First-principles data

## Rb2TcBr5Cl (space group I4mm)
r2SCAN + spin-orbit coupling results
orbital moments (spins along c, Tc): 0.034 μB
orbital moments (spins along [1 −1 0], Tc): 0.015 μB